First-principles data

In₃Ni₃RuTi in Amm2 / PBEsol / ΔHf: -0.21 eV atom⁻¹
VGaO₄ in C2/m / LAK (remark: doubtful: it includes the strain energy of another functional's geometry) / ΔHf: -2.42 eV atom⁻¹